Calculated properties

Calculations on Ru at an interstitial site in zinc-blende AlP [F-43m] with r²SCAN with HSE06 band edges (remark: a lower state may be missing; a further charge may be stable; a charge may not be stable) yield a lowest stable charge state q of -2 e.
Calculations on monoclinic β-Ga2O3 (C2/m) with 1.67% of the Ga atoms replaced by Hf (6.3×10²⁰ cm⁻³) (periodic array of neutral dopants, site beside 6 O, at the undoped r2SCAN lattice, no spin-orbit coupling) with LAK on r²SCAN geometries (remark: not checked against measurements) yield a doped-to-undoped band velocity ratio at the Fermi surface, corrected for supercell band folding of 0.99, a spectral weight retained by the unfolded band at EF of 99 %, a Hf character of the band at the Fermi surface of 0.5 % and a site-projected band weight at the Fermi surface (replaced atom, before doping) of 0.9 %.
With r²SCAN-D4/SMD//B3LYP-D4 with no outer waters and a literature proton hydration energy, we obtain for the aqueous half-reaction [Cu(C6H5N3)(H2O)5]²⁺ + e⁻ ⇌ [Cu(C6H5N3)(H2O)2]⁺ + 3 H2O (ligand, in any protonation state: benzotriazole) (remark: the same calculation in ωB97M-V/SMD missed its lab check; the method's mean absolute error on like measurements is 0.26 V; a structure keeps a stray imaginary mode) an E°_red (vs. SHE) of 0.55 V.
With ωB97X-D3(BJ), we obtain for gaseous CH2(SiCl3)2⁻ (doublet, anion of: bis(trichlorosilyl)methane) a zero-point energy of 1.031 eV.
Calculations on the gas-phase dissociation Cu(acac)(SMe2)⁺ → Cu(acac)⁺ + Me2S (acac: acetylacetonato) with ωB97M-V//ωB97X-D3(BJ) (remark: not checked against measurements; the double hybrid and the other functionals disagree) yield an energy of dissociation at 0 K of 2.27 eV.
With RPBE, we obtain for a pseudomorphic Fe film on Cu(100) (remark: the same calculation in r2SCAN+rVV10 missed its lab check on wetting) a film growth energy per atom for ML 1 with unstrained bulk metal as the reference (negative sign = wetting) of 0.61 eV, a ΔE per atom for adding monolayer 2 from unstrained bulk metal of 0.00 eV, a ΔE per atom for adding monolayer 3 from unstrained bulk metal of 0.13 eV, a Δγ = (EML/sub − E_sub − N E_bulk)/A of 1.45 J/m2, a mean adatom binding energy in the first ML, gas-phase atom reference (positive = bound) of 3.66 eV and an E_buried − E_overlayer per film atom, for the first monolayer under the top substrate layer of -0.30 eV.
Calculations on the reaction [C5H14NSi]* + AlMe3 → Me* + [C5H14NSi]AlMe2* (AlMe3 = trimethylaluminium) at a full inhibitor layer of (dimethylamino)trimethylsilane (bound by SiMe3(NMe2) → SiC5H14N* + ½ H2; 2.0 per nm²) on bare (110) face of tungsten (1.48 nm² cell) with r²SCAN+rVV10 (remark: not checked against measurements; from a constrained structure, not a true saddle) yield a transition-state energy relative to the separated reactants of -0.36 eV and an activation energy Ea referenced to the adsorbed state of 0.16 eV.
With r²SCAN on HSE06 geometries, we obtain for Tc at an interstitial site in Si (charge -1, spin 1, about Td symmetry, nucleus: Si with 4 Si at 2.35 to 2.36 Å, 4.49 Å from the atom with the most spin, mean of 12 alike) (remark: sensitive to the k-mesh; the isotropic part lacks core polarization) a ²⁹Si Fermi contact term of -12.1 MHz and a ²⁹Si dipolar hyperfine coupling T (A∥ = a_iso + 2T) of -0.36 MHz.
With r2SCAN meta-GGA, we obtain for V2B3 [Cmcm] (r2SCAN structure, axes c < a < b) a ballistic conductance per unit area across the (001) plane of 0.860 ×10¹⁵ S/m², a ballistic conductance per unit area across the (100) plane of 0.750 ×10¹⁵ S/m², a ballistic conductance per unit area across the (010) plane of 0.612 ×10¹⁵ S/m², a ballistic conductance per unit area across the (110) plane of 0.747 ×10¹⁵ S/m², a ballistic conductance per unit area across the (101) plane of 0.768 ×10¹⁵ S/m² and a ballistic conductance per unit area across the (011) plane of 0.855 ×10¹⁵ S/m².
With ωB97X-D3(BJ), we obtain for gaseous MoCp(OH)2 (name: (cyclopentadienyl)dihydroxomolybdenum) (remark: a ground state's spin is unsure) a Mo Hirshfeld charge of 0.52 e, a Cp ligand charge (Hirshfeld) of -0.07 e, a minimum Hirshfeld charge of any OH ligand of -0.23 e, a most positive Hirshfeld fragment charge of a hydroxo (OH) ligand of -0.22 e, an integrated spin density on the Mo atom (Hirshfeld partitioning) of 0.78 and a Hirshfeld spin density on the cyclopentadienyl ligand of 0.10.
Calculations on substitutional P at a lattice site 3.9 Å below the stepped Ru(10-15) surface with r²SCAN+rVV10 on rescaled rev-vdW-DF2 geometries (remark: the same calculation in rev-vdW-DF2 missed its lab check on pure metals) yield a P-on-Ru defect formation energy E_f (chemical potentials: gas-phase PH3 − 3/2 H2 for P, elemental solid for Ru) of 0.36 eV.
Calculations on the reaction 3 CoSi(s) + Si3H8(g) → 3 CoSi2(s) + 4 H2(g) with RPBE//rev-vdW-DF2 (remark: not checked against measurements) yield an electronic reaction energy ΔEr of -0.65 eV, a ΔG_rxn (200 °C, each gas at 1 bar) of -2.11 eV, a ΔG_rxn (300 °C, each gas at 1 bar) of -2.38 eV and a ΔG_rxn (400 °C, each gas at 1 bar) of -2.65 eV.
With r2SCAN meta-GGA, we obtain for a substitutional Mn impurity at the Si site in GeSi3 [P-4m2] (an ordered alloy, on the 2g site with 2 Si + 2 Ge neighbours at a mean 2.38 Å) a dNN(Mn–Si) at q = +1 of 2.42 angstrom, an off-center displacement of Mn (charge state +1) of 0.03 angstrom, a dNN(Mn–Si) at q = 0 of 2.39 angstrom, an off-center displacement of Mn (charge state 0) of 0.10 angstrom, a dNN(Mn–Si) at q = -1 of 2.40 angstrom and an off-center displacement of Mn (charge state -1) of 0.06 angstrom.
Calculations on Ca adatom on free-standing 1H-MoS2 monolayer with a MoS_6 vacancy, one Mo removed with all six nearest S (where it lands, in a periodic sheet of 74 atoms) with r²SCAN+rVV10 yield a HOMO level, with the atom-side vacuum level as zero of -5.55 eV and a lowest unoccupied level relative to vacuum on the atom side of -5.20 eV.
Calculations on a free-standing 0.57 nm diameter [010] nanowire of PtSi [Pnma] (6 atoms per repeat, as Pt3Si3, 300 K, current along the wire) with PBEsol + non-self-consistent spin-orbit coupling on rescaled r²SCAN geometries (remark: not checked against measurements; run without spin, though it may be magnetic) yield a conductance in the ballistic limit (Fermi energy shifted by -0.2 eV) of 2.97 G₀, a conductance in the ballistic limit (Fermi energy shifted by -0.1 eV) of 3.36 G₀, a conductance in the ballistic limit (Fermi energy shifted by +0.1 eV) of 2.13 G₀ and a conductance in the ballistic limit (Fermi energy shifted by +0.2 eV) of 1.82 G₀.
Calculations on W at a substitutional site in Ge (in its lowest form at each charge) with HSE06 hybrid DFT yield a one third of the trace of the isotropic elastic dipole tensor, Tr(P)/3, in the 0 charge state (positive if the defect expands the lattice) of 2.2 eV.
With PBEsol (partly with r²SCAN force constants) + T-matrix and Boltzmann transport, we obtain for a substitutional C impurity at the N site in AlN (neutral, 1 unpaired electron, 1e20 defects/cm³, averaged over directions) (remark: the same calculation in r2SCAN missed its lab check; leaves out scattering by the defect's spin or reorientation; from a small supercell, whose images affect the defect strongly; rough, as a distortion around the defect is nearly unstable; the force constants are rough; sensitive to a small gap between the defect's levels) a κL (300 K, defect mass perturbation only) of 312 W/(m K) and a lattice thermal conductivity at 300 K with defect scattering from force-constant changes only of 97.8 W/(m K).
Calculations on O vacancy with added N near the amorphous HfO2/amorphous InGa3Zn2O8 interface (0.2 Å into the amorphous HfO2 from interface 1) with HSE06 hybrid DFT (remark: one site in one model; its depth differs with its charge) yield an integrated spin density in charge state +1 of 0.00 μB, a N–O bond length, the shortest bond of the N atom, in charge state +1 of 1.442 angstrom and an IAO atomic charge of N for the defect in charge state +1 of -0.53 e.
Calculations on an O atom (bonded to 2 In and 2 Zn; 3.46 Å from the defect) at an O vacancy (charge 0; the missing O was bonded to 4 Zn; nearest metals Zn at 1.7 Å, Zn at 1.9 Å, Zn at 2.1 Å, Zn at 2.8 Å and Zn at 2.9 Å) in a-InZnO (In:Zn = 1:5) with HSE06 on r²SCAN geometries (remark: such values missed their lab check; a learned potential made the glass; it may ionize in a larger cell) yield an oxygen-17 quadrupolar coupling C_Q of 1.91 MHz.
Calculations on RhH(PF3)4 adsorbed on Rh(111) precovered with 5.1 P per nm² (1.57 nm² cell) with rev-vdW-DF2 (remark: this method missed its lab check on clean surfaces) yield an adsorption energy E_ads (negative = bound) of -0.55 eV.
With r²SCAN+rVV10 on rescaled PBEsol geometries, we obtain for the B step (close-packed, with a triangular microfacet) on the (111) surface of CoSi2 (fluorite structure, unreconstructed, terrace ending in a whole Si-Co-Si layer, one layer high, from the vicinal (331) surface with terraces 7.6 Å wide, lowest-energy edge termination in PBEsol at midway chemical potentials, whose least coordinated atom is Co with 6 neighbours, stoichiometric) (remark: such dipoles came out smaller than the few measured ones) a step-induced dipole moment μ per edge repeat (μ > 0 lowers the work function) of 0.196 D.
Calculations on Cl at the Ir(111)/TiN(111) coincidence interface with Ti-terminated TiN (one solute atom per 1.02 nm², matched at 16:13 surface cells, rotated by 13.9°, TiN strained by 0.8% and 0.8%) with r2SCAN meta-GGA (remark: not checked against measurements; an idealized interface, with no sites tried inside the TiN; the conductor would break within itself first) yield a free-surface segregation energy of a solute from a substitutional site in bulk Ir to the TiN fracture surface (negative if bound) of -8.39 eV.
Calculations on the first transition state in the aqueous cleavage of the Si-C bond of Si(OH)3-C2H5 (a cluster model of a low-k film, as made or after a plasma) by F⁻ (3 further explicit waters, etchant at 1 mol/L, associative path; at this point: Si-F forms) with B3LYP-D4/C-PCM yield a Si–C distance to the leaving group of 1.864 angstrom, an imag. freq. (abs. value) of 163 cm^-1, a forming Si–F bond distance of 2.242 angstrom and an angle between the incoming and leaving groups at the reaction center of 86 degrees.
Calculations on an isolated pair of neutral He and Sn atoms (lowest electronic state found, head-on collision, by centre-of-mass energy) with scalar-relativistic PBE0 (remark: not checked against measurements) yield a minimum internuclear distance at a collision energy of 1 eV of 1.766 angstrom, a minimum internuclear distance at a collision energy of 3 eV of 1.482 angstrom, a minimum internuclear distance at a collision energy of 10 eV of 1.189 angstrom, a minimum internuclear distance at a collision energy of 30 eV of 0.938 angstrom, a minimum internuclear distance at a collision energy of 100 eV of 0.670 angstrom and a minimum internuclear distance at a collision energy of 300 eV of 0.4559 angstrom.